Simulation summary

Ca2NbN3 [C2/c], -3% biaxial strain in the (010) plane by B1WC -> computed smallest direct gap 3.410 eV
In2Ga4AlP7 [R3m], at 4.5 GPa by HSE -> computed smallest direct gap 2.259 eV
BaPb3O4 [Cmmm] by HSE -> computed smallest direct gap 0.903 eV
SnS2 [P-6m2] by r2SCANh -> computed smallest direct gap 1.401 eV, median energy of the optical transitions 6.332 eV [observed: SnS2 (CdI2 type, P-3m1): smallest direct gap 2.88 eV (single crystal, forbidden direct transitions, optical absorption)]
Lu2CCl2 [R-3m] by r²SCAN -> computed smallest direct gap 1.345 eV
Rb5AgO2Se [P4/mmm] by AM05 -> computed smallest direct gap 1.377 eV
C6H5BrN2 [P-1] by DSH -> computed smallest direct gap 4.612 eV
CaAs [P-62m] by HSE03 -> computed smallest direct gap 1.422 eV
Ge2SeTe [Cm], +3% biaxial strain in the (001) plane, other dimensions held by GW (G₀W₀@r2SCAN) -> computed smallest direct gap 1.046 eV
ZrPt2Se6 [C2/m] by evGW0@PBEsol -> computed smallest direct gap 1.215 eV
CF5NS2 [P-1], +2% biaxial strain in the (100) plane, other dimensions held by HSE06+D3 -> computed smallest direct gap 4.831 eV
HfSi5N8 [I-4], +3% biaxial strain in the (001) plane, other dimensions held by HSE -> computed smallest direct gap 4.466 eV, energy relative to the unstrained cell 31.49 meV/atom, mean in-plane stress, positive in tension 15.55 GPa
C4H10F4GeS2 [P21/c], at 1.5 GPa by r2SCAN+D3(BJ) -> computed smallest direct gap 5.089 eV
K2ScInO4 [P-6m2], -1% biaxial strain in the (0001) plane by HSE -> computed smallest direct gap 4.122 eV, hole mass (harmonic mean over directions) 1.210 m_e, energy relative to the unstrained cell 2.679 meV/atom, mean in-plane stress, positive in tension -2.804 GPa
27H-SiC [P3m1], -0.5% uniaxial strain along [11-20] by HSE -> computed smallest direct gap 4.057 eV, energy relative to the unstrained cell 0.402 meV/atom, uniaxial stress, positive in tension -2.518 GPa [observed: unstrained SiC (cubic, F-43m): smallest direct gap 6.0 eV (300 K)]
Pb3MgS4 [P4/mmm], +3% biaxial strain in the (001) plane, other dimensions held by GGA-PBEsol -> computed smallest direct gap 0.334 eV